DFT results

We ran r²SCAN + spin-orbit coupling on CsCl-type rubidium bromide [No. 221] and found that its valence spin splitting is 0.00 meV, its valence spin splitting coefficient α is 0.00 eV Å, its conduction spin splitting is 0.00 meV and its conduction spin splitting coefficient α is 0.00 eV Å. When SrCaHf2O6 [Imm2] is calculated with r²SCAN + spin-orbit coupling, the valence spin splitting is 0.00 meV, the valence spin splitting coefficient α is 0.06 eV Å, the conduction spin splitting is 0.00 meV and the conduction spin splitting coefficient α is 0.15 eV Å. When Rb2LiYAt6 [Fm-3m] is calculated with r²SCAN + spin-orbit coupling, the valence spin splitting is 0.00 meV, the valence spin splitting coefficient α is 0.00 eV Å, the conduction spin splitting is 0.00 meV and the conduction spin splitting coefficient α is 0.00 eV Å. When lithium aluminum sulfide (Li₅AlS₄) [No. 59] is calculated with r²SCAN + spin-orbit coupling, the valence spin splitting is 0.00 meV, the valence spin splitting coefficient α is 0.00 eV Å, the conduction spin splitting is 0.00 meV and the conduction spin splitting coefficient α is 0.00 eV Å.